Computed values

r2SCAN gives orthorhombic GaTaO$_4$ (space group Cmmm) (ε = +3% along [100], all other strain components zero) an energy relative to the unstrained cell of 16.73 meV/atom and a uniaxial stress, positive in tension of 16.15 GPa.

GFN1-xTB (tight binding) predicts that hexagonal WMoS$_4$ (space group P$\bar{6}$m2) (ε_[11$\bar{2}$0] = -1%, uniaxial) (remark: doubtful: it relaxed to a cell whose proportions differ from the given one's by over 8%) has an energy relative to the unstrained cell of 0.920 meV/atom and a uniaxial stress, positive in tension of -1.732 GPa.

HSE06 predicts that monoclinic Ba$_2$SrPbPt$_2$O$_6$ (space group Cm) ((010) biaxial strain, ε = -0.8%) has an energy relative to the unstrained cell of 1.229 meV/atom and a mean in-plane stress, positive in tension of -1.548 GPa.

BEEF-vdW gives AlP (space group P42/mnm) (+1.5% biaxial strain in the (100) plane, other dimensions held) an energy relative to the unstrained cell of 5.432 meV/atom and a mean in-plane stress, positive in tension of 2.647 GPa.

rMS-RPBEl gives trigonal RbAg$_3$Te$_2$ (space group P$\bar{3}$m1) ((0001) biaxial strain, ε = +0.8%) an energy relative to the unstrained cell of 0.199 meV/atom and a mean in-plane stress, positive in tension of 0.111 GPa.

PBEsol predicts that chalcopyrite ZnSnN2 (space group I-42d) (+2% uniaxial strain along [001]) has an energy relative to the unstrained cell of 1.843 meV/atom and a uniaxial stress, positive in tension of 2.329 GPa.

r2SCAN gives monoclinic Cs$_2$Li$_3$At$_5$ (space group C2/m) ((100)-plane biaxial strain: +3.6%, cell clamped out of plane) an energy relative to the unstrained cell of 7.247 meV/atom and a mean in-plane stress, positive in tension of 0.691 GPa.

r2SCAN predicts that tetragonal MgZnO$_2$ (space group P4/nmm) (ε = +3% along [100], all other strain components zero) has an energy relative to the unstrained cell of 8.166 meV/atom and a uniaxial stress, positive in tension of 9.093 GPa.

PET-MAD-S 1.6 (machine-learned potential) predicts that MgCd2S3 (space group P-3m1) (+4.5% biaxial strain in the (0001) plane, other dimensions held) has an energy relative to the unstrained cell of 41.15 meV/atom and a mean in-plane stress, positive in tension of 6.873 GPa.

r2SCAN predicts that chalcopyrite-type ZnGeP$_2$ ((001) biaxial strain, ε = -0.5%) has an energy relative to the unstrained cell of 0.441 meV/atom and a mean in-plane stress, positive in tension of -0.716 GPa.

SCAN+rVV10 predicts that trigonal Sc$_2$GeSb$_2$Te$_7$ (space group P$\bar{3}$m1) ((0001)-plane biaxial strain: +2%, cell clamped out of plane) has an energy relative to the unstrained cell of 6.395 meV/atom and a mean in-plane stress, positive in tension of 1.687 GPa.

PET-MAD-S 1.6+D3(BJ) (machine-learned potential) predicts that SnGe (space group Imm2) (+2.25% shear strain between [010] and [100]) has an energy relative to the unstrained cell of 0.899 meV/atom and a shear stress of 0.493 GPa.

MACE-MPA-0 (machine-learned potential) predicts that HfFe4Pd (space group F-43m) (+2.25% shear strain between [110] and [001]) has an energy relative to the unstrained cell of 2.100 meV/atom and a shear stress of 2.172 GPa.

mBEEF gives zinc-blende SiGe (ε_[110] = +1.5%, uniaxial) an energy relative to the unstrained cell of 1.761 meV/atom and a uniaxial stress, positive in tension of 1.853 GPa.

PBEsol gives Na2GeBr2Cl2 (space group Cmmm) (+2% uniaxial strain along [010]) an energy relative to the unstrained cell of 0.977 meV/atom and a uniaxial stress, positive in tension of 0.575 GPa.

r²SCAN+rVV10 gives ZrRuFeSn (space group F-43m) (+0.8% uniaxial strain along [110]) an energy relative to the unstrained cell of 0.893 meV/atom and a uniaxial stress, positive in tension of 2.263 GPa.

PET-OMAD-S (machine-learned potential) predicts that rhombohedral GaAlP$_2$ (space group R3m) ((0001)-plane biaxial strain: +1.5%, cell clamped out of plane) has an energy relative to the unstrained cell of 5.497 meV/atom and a mean in-plane stress, positive in tension of 2.811 GPa.

PBEsol predicts that Pb3Sn2SeTe4 (space group I4mm) (+2.4% uniaxial strain along [100], other dimensions held) has an energy relative to the unstrained cell of 4.302 meV/atom and a uniaxial stress, positive in tension of 1.810 GPa.

MACE-MPA-0 (machine-learned potential) predicts that cubic LiZrPtIn (space group F$\bar{4}$3m) ((001) biaxial strain, ε = +2%) has an energy relative to the unstrained cell of 7.321 meV/atom and a mean in-plane stress, positive in tension of 3.345 GPa.

r2SCAN predicts that Sr2Sb2O2S3 (space group C2/m) (+2.4% biaxial strain in the (001) plane, other dimensions held) has an energy relative to the unstrained cell of 9.302 meV/atom and a mean in-plane stress, positive in tension of 2.622 GPa.

SevenNet-l3i5 (machine-learned potential) predicts that orthorhombic RuIr$_5$ (space group Cmmm) ((001) biaxial strain, ε = +1%) has an energy relative to the unstrained cell of 3.160 meV/atom and a mean in-plane stress, positive in tension of 3.405 GPa.

r2SCAN gives orthorhombic Cs$_2$PbBrI$_3$ (space group Immm) ((001) biaxial strain, ε = +1.6%) an energy relative to the unstrained cell of 2.600 meV/atom and a mean in-plane stress, positive in tension of 0.483 GPa.

PBEsol gives monoclinic K$_2$NaH$_2$F (space group Cm) ((001)-plane biaxial strain: +2.4%, cell clamped out of plane) an energy relative to the unstrained cell of 3.180 meV/atom and a mean in-plane stress, positive in tension of 1.102 GPa.

rev-vdW-DF2 gives AlBN2 (space group Cm) (-0.5% biaxial strain in the (010) plane) an energy relative to the unstrained cell of 0.709 meV/atom and a mean in-plane stress, positive in tension of -2.446 GPa.

PET-OMat-S+D3(BJ) (machine-learned potential) gives orthorhombic Rb$_2$Li$_2$CaZnSe$_4$ (space group C222) (shear strain of +2.25% between the [010] and [001] directions) an energy relative to the unstrained cell of 0.350 meV/atom and a shear stress of 0.186 GPa.

rev-vdW-DF2 predicts that orthorhombic SiS$_2$ (ε_[010] = -1.5%, uniaxial) has an energy relative to the unstrained cell of 0.121 meV/atom and a uniaxial stress, positive in tension of -0.073 GPa.

GFN1-xTB (tight binding) gives tetragonal GeSi$_2$ (space group I$\bar{4}$m2) ((001) biaxial strain, ε = -2%) an energy relative to the unstrained cell of 7.248 meV/atom and a mean in-plane stress, positive in tension of -2.611 GPa.

r²SCAN+D3(BJ) gives rhombohedral As$_2$SSe$_2$ (space group R$\bar{3}$m) ((0001) biaxial strain, ε = -1.5%) an energy relative to the unstrained cell of 4.682 meV/atom and a mean in-plane stress, positive in tension of -2.278 GPa.

PET-OMAD-S (machine-learned potential) predicts that monoclinic MgSc$_2$HfN$_4$ (space group P2/m) (ε_[100] = +3%, uniaxial) has an energy relative to the unstrained cell of 11.13 meV/atom and a uniaxial stress, positive in tension of 10.47 GPa.

r2SCAN gives InSb ((111)-plane biaxial strain: +4.5%, cell clamped out of plane) an energy relative to the unstrained cell of 41.54 meV/atom and a mean in-plane stress, positive in tension of 3.808 GPa.

HISS gives tetragonal MgTaCo$_2$ (space group P4/mmm) ((001) biaxial strain, ε = -0.8%) (remark: doubtful) an energy relative to the unstrained cell of 1.439 meV/atom and a mean in-plane stress, positive in tension of -1.980 GPa.

LDA gives tetragonal K$_2$SrSnTe$_4$ (space group I$\bar{4}$2m) (ε_[100] = +0.75%, uniaxial) an energy relative to the unstrained cell of 0.178 meV/atom and a uniaxial stress, positive in tension of 0.239 GPa.